First-principles data

SrTiO3 with an amorphous structure, reaction Ti-O + H2O → Ti-OH + H-O of one molecule with one Ti-O bond, at one 1.76 Å bond chosen for a low-energy saddle point, where the Ti under attack has 5 O neighbours and the leaving O has 1 Ti and 2 Sr, its other bonds lying at 96° and 141° to this one; transition-state theory on r²SCAN+rVV10 (remark: not checked against measurements; a learned potential made the glass; other bonds change too; the search is unsure in glasses with a metal; includes the molecule's move from another atom, where it may react more easily; the attacked bond doesn't fully break; no tunnelling or back reaction); log10(k/s⁻¹) at 400 °C, with the molecule already next to the bond 12.6; log10(k/s⁻¹) at 900 °C, with the molecule already next to the bond 12.8
gas-phase reaction CH2CCHC(CH2)OH → CH2CCCCH2 + H2O; transition-state theory on ωB97M(2)//PBE0-D3(BJ) with Lindemann falloff (remark: the same calculation in ωB97M-V missed its lab check on main-group rates); lg(k/s⁻¹) at 300 °C in 100 Pa of N2 -15.9
gas-phase reaction Al(CH3)ClF → AlCl + CH3F; transition-state theory on CCSD(T)//PBE0-D3(BJ) with Lindemann falloff (remark: the same calculation in ωB97M-V missed its lab check on main-group rates); lg(k/s⁻¹) at 300 °C in 100 Pa of N2 -27.1
outward diffusion of C at the Al/Sc-terminated Al3Sc(111) surface, 1.1 C atoms/nm², from its most stable site up to 2.15 Å deep to that on the surface; BEEF-vdW + harmonic transition-state theory on rescaled rev-vdW-DF2 geometries and vibrations (remark: not checked against measurements); lg(k/s⁻¹) at 200 °C 1.0; lg(k/s⁻¹) at 300 °C 3.1; lg(k/s⁻¹) at 400 °C 4.6
amorphous hydrogenated silicon carbide (a-SiC:H) containing 42 at.% hydrogen (Si40C44H60 model), reaction Si-C + HF → Si-F + H-C of one molecule with one Si-C bond, for one 1.9 Å bond chosen for a low-energy transition state, attacked Si bonded to 4 C, leaving C bonded to 4 Si at 86°, 121° and 122° to that bond; transition-state theory on r²SCAN+rVV10 (remark: not checked against measurements; the glass is a bond-switching model; may be several orders of magnitude too high; no tunnelling or back reaction); log10(k/s⁻¹) at 25 °C, with the molecule already next to the bond -2.5; common logarithm of the rate per bond in s⁻¹ at sorption equilibrium with 1 bar of gas at 25 °C -2.8
gas-phase reaction SiCl3N(C(CH3)(NCH3))(CH3) → CH3NC(CH3)NCH2 + SiHCl3; transition-state theory on ωB97M(2)//PBE0-D3(BJ) with Lindemann falloff (remark: the same calculation in ωB97M-V missed its lab check on main-group rates); lg(k/s⁻¹) at 300 °C in 100 Pa of N2 -11.1
gas-phase reaction Al(C2H5)2(CH3O) → AlH(C2H5)2 + HCHO; transition-state theory on ωB97M-V//PBE0-D3(BJ) with Lindemann falloff (remark: this method missed its lab check on main-group rates; the saddle lies below the separated products); lg(k/s⁻¹) at 300 °C in 100 Pa of N2 -4.3
amorphous Si3N4, reaction Si-N + H2S → Si-SH + H-N of one molecule with one Si-N bond, at one 1.65 Å bond picked as typical, with the attacked Si bonded to 4 N, and the leaving N to 2 Si at an angle of 129° to the bond; transition-state theory on r²SCAN+rVV10 (remark: not checked against measurements; a learned potential made the glass; other bonds change too; may be several orders of magnitude too high; the highest of 2 saddles; the attacked bond doesn't fully break; the search may have missed a lower form; no tunnelling or back reaction); log10(k/s⁻¹) at 25 °C, with the molecule already next to the bond 0.8; common logarithm of the rate per bond in s⁻¹ at sorption equilibrium with 1 bar of gas at 25 °C -78.3